First-principles data

According to r2SCAN+rVV10, a free-standing ZrO2 slab (parent phase: polar orthorhombic Pca21, orientation: (110), cation layers: 8) (polar c axis, 3 NH substituting for O per face in a 37 Å² surface cell) (remark: not checked against measurements; sensitive to the arrangement of H) has a Δd_1,2/d_bulk (cation layers counted from the higher-vacuum-level face) of -1.9 %, a Δd_2,3/d_bulk (cation layers counted from the higher-vacuum-level face) of -1.5 %, a Δd_3,4/d_bulk (cation layers counted from the higher-vacuum-level face) of 3.1 %, a Δd_4,5/d_bulk (cation layers counted from the higher-vacuum-level face) of -1.7 %, a Δd_5,6/d_bulk (cation layers counted from the higher-vacuum-level face) of 3.4 % and a Δd_6,7/d_bulk (cation layers counted from the higher-vacuum-level face) of -2.3 %. At the r2SCAN+rVV10 level, a free-standing HfO2 slab (parent phase: polar orthorhombic Pca21, orientation: (111), cation layers: 2) (polarization along c, H2O adsorbed on both sides, 4 per side per 45 Å² surface cell) (remark: not checked against measurements) shows a cation layer 1–2 spacing change vs. bulk (layer 1 at the positive polar face) of 1.4 %. At the r2SCAN+rVV10 level, a T-phase (P42/nmc) Hf0.5Zr0.5O2 (110) film with 8 layers of metal ions and vacuum on both sides (indexed on a 3.6 × 3.6 × 5.2 Å cell, Hf and Zr in alternate planes, in-plane lattice relaxed, with areas as cut, bare) (remark: this method missed its lab check) shows a Δd_1,2/d_bulk (cation layers counted from the surface, average of both surfaces) of 4.2 %, a Δd_2,3/d_bulk (cation layers counted from the surface, average of both surfaces) of 1.9 %, a Δd_3,4/d_bulk (cation layers counted from the surface, average of both surfaces) of 1.1 % and a Δd_4,5/d_bulk (cation layers counted from the surface, average of both surfaces) of 0.9 %.